Simulation summary

## Cu2ZnTiS4 (Pmn21)
DFT-PBEsol results
remark: doubtful
electron effective mass m*: 1.52 m_0

## KAg3CdC6N6 (P312, No. 149), biaxial ε∥ = +1%, (0001) plane
mBJ results
electron effective mass m*: 0.81 m_0